SevenNet-l3i5 (machine-learned potential) gives Cu5 Pd1 Ti1 Y1 (Pmm2, no. 25) a V/N of 15.1 Å³/atom.